Calculated properties

r2SCAN gives an O atom (bonded to 2 Ga and 2 Zn; 2.59 Å from the defect) at interstitial H (charge -1; as H on metal; nearest metals Zn at 1.6 Å, Ga at 1.7 Å, Ga at 3.1 Å, Zn at 3.2 Å and Zn at 3.4 Å) in amorphous Ga-Zn oxide (Ga:Zn = 1:5) (remark: not checked against measurements; a learned potential made the glass; usually not the lowest form at this charge; without the cell's charged background, about 0.2 eV higher per unit of positive charge; with the core hole its sign may differ) an initial-state O 1s core-level binding energy shift relative to the O average in the defect-free film of -0.16 eV and an O 1s BE shift (initial state only, same atom, defective minus pristine) of -0.14 eV.
r2SCAN gives an O atom (bonded to 2 In and 1 Ga; 3.76 Å from the defect) at interstitial H (charge +1; as a hydroxyl; nearest metals Ga at 2.4 Å, Ga at 2.5 Å, Ga at 2.6 Å, In at 2.8 Å and Ga at 2.8 Å) in amorphous In-Ga mixed oxide with a molar In-to-Ga ratio of 1:5 (remark: not checked against measurements; a learned potential made the glass; without the cell's charged background, about 0.2 eV higher per unit of positive charge; with the core hole its sign may differ) an initial-state O 1s core-level binding energy shift relative to the O average in the defect-free film of 0.17 eV and an O 1s BE shift (initial state only, same atom, defective minus pristine) of 0.17 eV.
r2SCAN gives an O atom (bonded to 2 In and 2 Ga; 3.62 Å from the defect) at interstitial H (charge -1; as H on metal; nearest metals In at 1.8 Å, Ga at 2.4 Å, Ga at 2.9 Å, In at 2.9 Å and Zn at 3.0 Å) in amorphous In-Ga-Zn-O (In:Ga:Zn = 3:2:1) (remark: not checked against measurements; a learned potential made the glass; usually not the lowest form at this charge; without the cell's charged background, about 0.2 eV higher per unit of positive charge; with the core hole its sign may differ) an initial-state O 1s core-level binding energy shift relative to the O average in the defect-free film of 0.17 eV and an O 1s BE shift (initial state only, same atom, defective minus pristine) of -0.18 eV.
r2SCAN predicts that an O atom (neighbours Zn at 1.91 Å (which has 4 O), In at 2.11 Å (5 O), In at 2.15 Å (3 O); 3.48 Å from the defect) at an O vacancy with one H 4.0 Å away (charge -1; as H on metal; the missing O was bonded to 2 In and 1 Ga; the metals nearest to the vacant site are Zn at 1.7 Å, In at 2.0 Å, In at 2.5 Å, Zn at 3.0 Å and Ga at 3.5 Å) in amorphous InGaZnO4 (cooled at 270 K/ps) (remark: not checked against measurements; a learned potential made the glass; it may ionize in a larger cell; metals trap two of the electrons, and in HSE06 such forms are almost never as stable as charge +1; without the cell's charged background, about 0.2 eV higher per unit of positive charge; with the core hole its sign may differ) has an initial-state O 1s core-level binding energy shift relative to the O average in the defect-free film of -0.95 eV and an O 1s BE shift (initial state only, same atom, defective minus pristine) of -1.38 eV.
r2SCAN predicts that an O atom (bonded to 3 Ga; 1.55 Å from the defect) at an O vacancy with two H 3.4 and 5.8 Å away (charge +2; as one H on metal and a hydroxyl; the missing O was bonded to 2 Ga and 1 Zn; the metals nearest to the vacant site are Ga at 1.7 Å, Ga at 2.0 Å, Zn at 2.2 Å, Ga at 3.3 Å and Zn at 3.4 Å) in amorphous Ga-Zn mixed oxide with a molar Ga-to-Zn ratio of 2:1 (remark: not checked against measurements; a learned potential made the glass; includes a lasting rearrangement of the glass; without the cell's charged background, about 0.2 eV higher per unit of positive charge; with the core hole its sign may differ) has an initial-state O 1s core-level binding energy shift relative to the O average in the defect-free film of 0.82 eV and an O 1s BE shift (initial state only, same atom, defective minus pristine) of 0.01 eV.
r2SCAN predicts that an O atom (bonded to 2 Ga and 1 Zn; 3.14 Å from the defect) at an O vacancy (charge 0; the missing O was bonded to 1 In and 2 Zn; nearest metals Zn at 1.6 Å, Zn at 1.6 Å, In at 2.1 Å, Zn at 2.8 Å and In at 3.0 Å) in amorphous In-Ga-Zn-O (In:Ga:Zn = 1:1:2) (remark: not checked against measurements; a learned potential made the glass; with the core hole its sign may differ) has an initial-state O 1s core-level binding energy shift relative to the O average in the defect-free film of -0.01 eV and an O 1s BE shift (initial state only, same atom, defective minus pristine) of -0.05 eV.
r2SCAN gives an O atom (bonded to 1 In and 2 Ga; 3.34 Å from the defect) at interstitial H (charge -1; as H on metal; nearest metals Ga at 1.5 Å, Ga at 2.6 Å, Ga at 2.6 Å, In at 2.9 Å and Zn at 3.2 Å) in amorphous In-Ga-Zn oxide (In:Ga:Zn = 1:4:1) (remark: not checked against measurements; a learned potential made the glass; usually not the lowest form at this charge; includes a lasting rearrangement of the glass; without the cell's charged background, about 0.2 eV higher per unit of positive charge; with the core hole its sign may differ) an initial-state O 1s core-level binding energy shift relative to the O average in the defect-free film of -0.27 eV and an O 1s BE shift (initial state only, same atom, defective minus pristine) of -0.05 eV.
r2SCAN predicts that an O atom (bonded to 1 Ga and 3 Zn; 3.63 Å from the defect) at interstitial H (charge -1; as a hydroxyl; nearest metals Ga at 2.4 Å, Zn at 2.5 Å, Zn at 2.5 Å, Zn at 2.7 Å and Zn at 2.7 Å) in amorphous Ga-Zn oxide (Ga:Zn = 1:2) (remark: not checked against measurements; a learned potential made the glass; metals trap two of the electrons, and in HSE06 such forms are almost never as stable as charge +1; includes a lasting rearrangement of the glass; without the cell's charged background, about 0.2 eV higher per unit of positive charge; with the core hole its sign may differ) has an initial-state O 1s core-level binding energy shift relative to the O average in the defect-free film of -0.39 eV and an O 1s BE shift (initial state only, same atom, defective minus pristine) of -0.38 eV.